Calculated properties

According to PBEsol+D3, a neutral Ba vacancy (14-fold site) in Ba3InSe4Cl in I4/mcm, tetragonal (relative to the pure elements, supercell of 36 atoms) (remark: doubtful: it includes the strain energy of another functional's geometry) has a formation energy of 7.63 eV. According to PET-OMat-S (machine-learned potential), a neutral Cu antisite on the U site in UCu5 in F-43m, cubic (U-rich environment, 24 atoms per supercell) has a formation energy of 0.36 eV. According to r2SCAN, a neutral In self-interstitial in In3Ga4AlSb8 in Pm, monoclinic (relative to the pure elements, supercell of 32 atoms) has a formation energy of 2.46 eV. According to GAM, a neutral Cu-on-V antisite (site 3 of 5) in V12CuGe3 in Pmmm (32-atom cell, from the pure elements) (remark: doubtful: it includes the strain energy of another functional's geometry) has a formation energy of 0.68 eV. At the PBEsol level, a neutral Al vacancy (site 2 of 2) in TiPd4Al3 in R-3m, rhombohedral (relative to the pure elements, supercell of 32 atoms) shows a formation energy of 2.20 eV. At the r2SCAN level, a neutral Sc vacancy (site 3 of 3) in Sc5PS4 in Immm (30-atom cell, from the pure elements) shows a formation energy of 2.04 eV. According to optB88-vdW, a neutral W vacancy (8-fold site) in Ta3W2Mo in Pm, monoclinic (relative to the pure elements, supercell of 36 atoms) (remark: doubtful: it includes the strain energy of another functional's geometry) has a formation energy of 3.90 eV. At the PBEsol level, a neutral Li vacancy (site 3 of 3) in Li7NbO6 in R3, rhombohedral (relative to the pure elements, supercell of 28 atoms) shows a formation energy of 4.21 eV. According to HSE06, a neutral Mo vacancy in Zr2MoAu in P4/mmm, tetragonal (relative to the pure elements, supercell of 32 atoms) (remark: doubtful: it includes the strain energy of another functional's geometry) has a formation energy of 1.58 eV. According to PBEsol, a neutral Co vacancy in VCo2Pt in P4/mmm, tetragonal (relative to the pure elements, supercell of 32 atoms) has a formation energy of 2.01 eV. At the r2SCAN level, a neutral Ti vacancy in TiPt6Sn in P4/mmm, tetragonal (relative to the pure elements, supercell of 32 atoms) shows a formation energy of 3.95 eV. At the AM05 level, a neutral O vacancy (site 3 of 6) in Cd3InAlO6 in R3m, rhombohedral (relative to the pure elements, supercell of 33 atoms) (remark: doubtful: it includes the strain energy of another functional's geometry) shows a formation energy of 2.35 eV. According to PET-OMAD-S (machine-learned potential), a neutral Ta-on-Ti antisite (8-fold site) in Ti3TaRu4 in P4/mmm (32-atom cell, from the pure elements) has a formation energy of 0.80 eV. According to r2SCAN+D3(BJ), a neutral Al self-interstitial in Ag5Al in P4/mmm, tetragonal (Ag-rich environment, 24 atoms per supercell) has a formation energy of 2.78 eV. According to MACE-MPA-0 (machine-learned potential), a neutral Ti vacancy (site 2 of 3) in Ti3TaAl8 in Amm2 (36-atom cell, from the pure elements) has a formation energy of 2.09 eV. At the r2SCAN level, a neutral O interstitial in SrNi4SbAs2 in P4/mmm (32-atom cell, from the pure elements) shows a formation energy of -1.47 eV.